| Formula | Case | Method | Remark | Segregation energy from the fifth to the second atomic layer (negative if favorable) [eV] |
|---|---|---|---|---|
| H-covered C(110) diamond | neutral S atom on C's site, 1.07 nm² cell | rev-vdW-DF2//r2SCAN+rVV10 | r2SCAN+rVV10 missed its lab check; a carrier lies partly on the slab's underside; its electronic state is in doubt; the dopant has lost some of that site's bonds; the reference's carrier lies at the surface, so it depends on that one's depth | -2.07 |